r2SCAN+rVV10 gives the manganese platinum telluride MnPt₂Te₆ (space group C2/m) a layer ionisation energy of 4.71 eV, a layer electron affinity of 4.58 eV, a layer net moment of 3 μB per formula unit, a layer thickness between outermost nuclei of 2.96 Å, a layer spacing in the crystal of 6.03 Å and a shortest contact between layers of 3.84 Å.
r2SCAN+rVV10 predicts that Y₂MoTe₃O₁₂ (space group Pnma) has a layer ionisation energy of 7.04 eV, a layer electron affinity of 3.37 eV, a layer thickness between outermost nuclei of 9.56 Å, a layer spacing in the crystal of 8.68 Å and a shortest contact between layers of 2.86 Å.
r2SCAN+rVV10 predicts that La₂PbAt₂ (space group P3̄m1) has a layer ionisation energy of 4.44 eV, a layer electron affinity of 3.94 eV, a layer thickness between outermost nuclei of 7.78 Å, a layer strain when freed of 0.0 %, a layer spacing in the crystal of 11.17 Å and a shortest contact between layers of 4.34 Å.
r2SCAN+rVV10 predicts that Bi₃SbS₆ (space group P2₁/m) has a layer ionisation energy of 5.56 eV, a layer electron affinity of 4.20 eV, a layer thickness between outermost nuclei of 10.17 Å, a layer spacing in the crystal of 11.16 Å and a shortest contact between layers of 3.21 Å.
r2SCAN+U+rVV10 predicts that dichromium pentoxide (Cr₂O₅) (space group Cmcm) has a layer ionisation energy of 7.50 eV, a layer electron affinity of 5.80 eV, a layer thickness between outermost nuclei of 4.47 Å, a layer spacing in the crystal of 5.00 Å and a shortest contact between layers of 2.68 Å.
r2SCAN+rVV10 predicts that the platinum tin sulfide PtSn₃S₈ (space group R3̄m) has a layer ionisation energy of 6.79 eV, a layer electron affinity of 5.01 eV, a layer thickness between outermost nuclei of 2.97 Å, a layer strain when freed of 0.0 %, a layer spacing in the crystal of 5.92 Å and a shortest contact between layers of 3.64 Å.
r2SCAN+rVV10 gives dibismuth triselenide (Bi₂Se₃) (space group Pnma) a layer ionisation energy of 5.81 eV, a layer electron affinity of 4.33 eV, a layer thickness between outermost nuclei of 6.27 Å, a layer spacing in the crystal of 5.98 Å and a shortest contact between layers of 3.46 Å.
r2SCAN+rVV10 predicts that TlGa2PaCl8 (space group P2/m) has a layer ionisation energy of 6.43 eV, a layer electron affinity of 5.25 eV, a layer thickness between outermost nuclei of 3.10 Å, a layer spacing in the crystal of 5.19 Å and a shortest contact between layers of 3.41 Å.
r2SCAN+rVV10 gives TeSe₂ (space group C2/m) a layer ionisation energy of 5.49 eV, a layer electron affinity of 3.79 eV, a layer thickness between outermost nuclei of 1.81 Å, a layer spacing in the crystal of 4.81 Å and a shortest contact between layers of 3.56 Å.
r2SCAN+rVV10 predicts that GaSbTe₃ (space group P2₁/m) has a layer ionisation energy of 4.92 eV, a layer electron affinity of 4.53 eV, a layer thickness between outermost nuclei of 8.39 Å, a layer strain when freed of 0.0 %, a layer spacing in the crystal of 11.39 Å and a shortest contact between layers of 3.91 Å.
r2SCAN+rVV10 predicts that HgGeBr4 (space group C2/m) has a layer ionisation energy of 6.66 eV, a layer electron affinity of 4.70 eV, a layer thickness between outermost nuclei of 3.25 Å, a layer spacing in the crystal of 6.31 Å and a shortest contact between layers of 3.85 Å.
r2SCAN+U+rVV10 predicts that the thallium nickel fluoride Tl₃Ni₂F₇ (space group Cmmm) has a layer ionisation energy of 5.94 eV, a layer electron affinity of 2.03 eV, a layer thickness between outermost nuclei of 8.27 Å, a layer spacing in the crystal of 11.00 Å and a shortest contact between layers of 3.46 Å.
r2SCAN+rVV10 gives Ca2MgI6 (space group P-31m) a layer ionisation energy of 6.93 eV, a layer electron affinity of 2.77 eV, a layer thickness between outermost nuclei of 3.47 Å, a layer strain when freed of 0.0 %, a layer spacing in the crystal of 6.97 Å and a shortest contact between layers of 4.24 Å.
r2SCAN+rVV10 gives HfSeS (space group C2/m) a layer ionisation energy of 6.11 eV, a layer electron affinity of 5.12 eV, a layer thickness between outermost nuclei of 3.20 Å, a layer strain when freed of 0.0 %, a layer spacing in the crystal of 6.25 Å and a shortest contact between layers of 3.77 Å.
r2SCAN+rVV10 gives AmS₂Br₂ (space group C2/m) a layer ionisation energy of 6.39 eV, a layer electron affinity of 6.14 eV, a layer net moment of 5 μB per formula unit, a layer thickness between outermost nuclei of 4.12 Å, a layer spacing in the crystal of 6.53 Å and a shortest contact between layers of 3.72 Å.
r2SCAN+rVV10 gives Tl2O (space group R-3m) a layer ionisation energy of 5.07 eV, a layer electron affinity of 3.90 eV, a layer thickness between outermost nuclei of 3.05 Å, a layer strain when freed of -0.6 %, a layer spacing in the crystal of 6.39 Å and a shortest contact between layers of 3.91 Å.
r2SCAN+rVV10 gives TlIn2PaCl8 (space group P2/m) a layer ionisation energy of 6.11 eV, a layer electron affinity of 5.20 eV, a layer thickness between outermost nuclei of 3.19 Å, a layer spacing in the crystal of 5.09 Å and a shortest contact between layers of 3.35 Å.
r2SCAN+rVV10 predicts that the potassium uranium bromide K₂UBr₆ (space group P3̄1m) has a layer ionisation energy of 6.14 eV, a layer electron affinity of 5.04 eV, a layer net moment of 2 μB per formula unit, a layer thickness between outermost nuclei of 3.21 Å, a layer strain when freed of 0.5 % and a layer spacing in the crystal of 6.39 Å.
r2SCAN+rVV10 gives GeTaF₇ (space group P2₁/m) a layer ionisation energy of 8.19 eV, a layer electron affinity of 3.13 eV, a layer thickness between outermost nuclei of 3.56 Å, a layer spacing in the crystal of 4.96 Å and a shortest contact between layers of 2.76 Å.
r2SCAN+rVV10 predicts that AuSeO₃ (space group P1̄) has a layer ionisation energy of 5.87 eV, a layer electron affinity of 4.52 eV, a layer thickness between outermost nuclei of 4.10 Å, a layer spacing in the crystal of 4.69 Å and a shortest contact between layers of 2.67 Å.
r2SCAN+U+rVV10 gives the cadmium manganese iodide CdMn₂I₆ (space group C2/m) a layer ionisation energy of 6.52 eV, a layer electron affinity of 3.78 eV, a layer thickness between outermost nuclei of 9.04 Å, a layer spacing in the crystal of 11.36 Å and a shortest contact between layers of 4.10 Å.
r2SCAN+U+rVV10 gives the lead manganese iodide Pb₂MnI₆ (space group P3̄1m) a layer ionisation energy of 6.44 eV, a layer electron affinity of 3.40 eV, a layer net moment of 5 μB per formula unit, a layer thickness between outermost nuclei of 3.55 Å, a layer strain when freed of 0.0 % and a layer spacing in the crystal of 6.98 Å.
r2SCAN+rVV10 gives the platinum iridium oxide Pt₂IrO₆ (space group C2/m) a layer ionisation energy of 6.99 eV, a layer electron affinity of 6.49 eV, a layer thickness between outermost nuclei of 1.90 Å, a layer spacing in the crystal of 4.15 Å and a shortest contact between layers of 2.91 Å.
r2SCAN+rVV10 predicts that InZrI6 (space group C2) has a layer ionisation energy of 5.05 eV, a layer electron affinity of 4.89 eV, a layer net moment of 1 μB per formula unit, a layer thickness between outermost nuclei of 3.35 Å, a layer strain when freed of 0.3 % and a layer spacing in the crystal of 6.78 Å.